DFT results

When Ta incorporated on the Ga sublattice in gallium(II) sulfide (#166) (sublattice concentration 1/14) is calculated with LDA, the net spin moment of the cell is 2 μB and the largest spin moment on one atom is 1.007 μB.
We ran PBEsol on In incorporated on the Ta sublattice in baddeleyite-type TaNO (sublattice concentration 1/8) (remark: doubtful: the moment doesn't fit the electron count, so bands are partly filled on this k-mesh) and found that its net spin moment of the cell is 1.767 μB and its largest spin moment on one atom is 0.293 μB.
When a neutral O interstitial in Zn2CrAl3O8 (R-3m) (28-atom cell) is calculated with TASK, the net spin moment of the cell is 6 μB and the largest spin moment on one atom is 2.863 μB.
When Ag incorporated on the Na sublattice in juangodoyite CuNa₂C₂O₆ (sublattice concentration 1/8) is calculated with PBEsol, the net spin moment of the cell is 4 μB and the largest spin moment on one atom is 0.587 μB.
We ran PBEsol on a neutral As vacancy defect (site 1 of 3) in Al₅GaP₃As₃ (#6) (calculated in a cell of 24 atoms) (remark: doubtful) and found that its net spin moment of the cell is 0.258 μB and its largest spin moment on one atom is 0.019 μB.
When C substituting for N (next to 2 In and 4 Sc) in Sc3InN4 (I4/mmm) (12.5% C) is calculated with r2SCAN (remark: doubtful: the moment doesn't fit the electron count, so bands are partly filled on this k-mesh), the net spin moment of the cell is 0.525 μB and the largest spin moment on one atom is 0.143 μB.
When Sb incorporated on the Te sublattice in a sheet of Li₂TeI₆ (sublattice concentration 1/7) is calculated with PBEsol+D3, the net spin moment of the cell is 0.998 μB and the largest spin moment on one atom is 0.112 μB.
When Pt incorporated on the Ca sublattice in quicklime (sublattice concentration 1/16) is calculated with TASK, the net spin moment of the cell is 2 μB and the largest spin moment on one atom is 1.369 μB.
When Ga incorporated on the Si sublattice (site 1 of 4) in TiSi₂C₃ (#8) (sublattice concentration 1/16) is calculated with LDA, the net spin moment of the cell is 1 μB and the largest spin moment on one atom is 0.251 μB.
We ran PBEsol on S substituting for F (site 1 of 3) in NiBiF5 (C2/c) (1 in 20) (remark: not the ground state; doubtful: the moment doesn't fit the electron count, so bands are partly filled on this k-mesh) and found that its net spin moment of the cell is 8.889 μB and its largest spin moment on one atom is 1.686 μB.
We ran PBEsol on a neutral Na vacancy defect (4-fold site) in AlMgNa₂F₇ weberite (calculated in a cell of 44 atoms) and found that its net spin moment of the cell is 1 μB and its largest spin moment on one atom is 0.087 μB.
When a neutral Ga vacancy (site 3 of 3) in Ga3AlP4 (P-1) (32-atom cell) is calculated with r2SCAN (remark: doubtful: the moment doesn't fit the electron count, so bands are partly filled on this k-mesh), the net spin moment of the cell is 0.556 μB and the largest spin moment on one atom is 0.100 μB.
When a neutral Sb vacancy defect (site 3 of 3) in Al₃GaAsSb₃ (#156) (calculated in a cell of 32 atoms) is calculated with r2SCAN+D3(BJ)-ATM (remark: doubtful), the net spin moment of the cell is 0.333 μB and the largest spin moment on one atom is 0.046 μB.
When Ga substituting for Sn in SnSSe (P63mc) (1 in 8) is calculated with MGGAC (remark: doubtful), the net spin moment of the cell is 0.959 μB and the largest spin moment on one atom is 0.188 μB.
We ran LDA+U on the neutral Ca self-interstitial in RbCaVCl₆ (rubidium calcium vanadium chloride) (#149) (calculated in a cell of 27 atoms) and found that its net spin moment of the cell is 8 μB and its largest spin moment on one atom is 2.446 μB.
When Re incorporated on the Nb sublattice in barium metaniobate (#55) (sublattice concentration 1/8) is calculated with PBEsol (remark: doubtful: the moment doesn't fit the electron count, so bands are partly filled on this k-mesh), the net spin moment of the cell is 1.333 μB and the largest spin moment on one atom is 0.592 μB.
When neutral antisite Se on the Ga sublattice (next to 1 Al and 3 Te) in AlGaTeSe (#156) (calculated in a cell of 48 atoms) is calculated with r2SCAN+D4, the net spin moment of the cell is 1 μB and the largest spin moment on one atom is 0.310 μB.
When the neutral F self-interstitial in Ag₃TiF₇ (silver titanium fluoride) (#160) (calculated in a cell of 33 atoms) is calculated with r2SCAN, the net spin moment of the cell is 1 μB and the largest spin moment on one atom is 0.227 μB.
We ran PBEsol on Ag incorporated on the Pb sublattice (site 1 of 2) in VPb₂O₂F₅ (#2) (sublattice concentration 1/8) and found that its net spin moment of the cell is 1 μB and its largest spin moment on one atom is 0.433 μB.
When As incorporated on the Se sublattice (site 2 of 2) in Zn₄SSe₃ (#115) (sublattice concentration 1/12) is calculated with HSE06 (remark: doubtful), the net spin moment of the cell is 1 μB.
We ran SCAN on a neutral Nb vacancy defect in aluminum niobate (#216) (calculated in a cell of 24 atoms) and found that its net spin moment of the cell is 5 μB and its largest spin moment on one atom is 0.711 μB.
We ran DD-RSH-CAM on Mo incorporated on the Sn sublattice in cubic tin dioxide (#205) (with 12.5% molybdenum) and found that its net spin moment of the cell is 1.998 μB and its largest spin moment on one atom is 1.772 μB.
When Zn incorporated on the Li sublattice in rubidium lithium molybdate (#9) (sublattice concentration 1/4) is calculated with PBEsol, the net spin moment of the cell is 1 μB and the largest spin moment on one atom is 0.273 μB.
When Zr incorporated on the Nb sublattice in NbRbAsO₅Cl (#129) (sublattice concentration 1/4) is calculated with HLE17, the net spin moment of the cell is 1.01 μB and the largest spin moment on one atom is 0.407 μB.